Formula  Symmetry  Method  Remark  Result  experiment
BaMgVF6 (barium magnesium vanadium fluoride)  P21/c, no. 14  r2SCAN+U  -  calculated band gap 3.0 eV  -
alpha-magnesium sesquicarbide  -  r2SCAN  -  density 2.24 g/cm³; cohesive energy 5.19 eV/atom  density = 2.21 g/cm³ (X-ray density)
MgVO3 (magnesium vanadium oxide)  Imma, no. 74  r2SCAN+U  the magnetic order is undecided  magnetic moment 0.2 μB per atom  -
Au2Se  P4/nmm  r2SCAN+rVV10  -  magnetic moment 0.0 μB per atom  -
Ga2SbAs3  P3m1  r2SCAN+rVV10  -  volume 24 Å³ per atom  -
In2IrO6 (indium iridium oxide)  P42/mnm, no. 136  r2SCAN  -  density 7.79 g/cm³; energy above competing phases 62 meV/atom; cohesive energy 4.50 eV/atom  -
Rh1 Sb1 Se5 Zr1  C2/m, no. 12  r2SCAN+rVV10  -  formation energy -0.8 eV per atom  -
Ca1 Na1 Nb1 O6 Si1  R3, no. 146  HSE06  -  calculated band gap 4.5 eV  -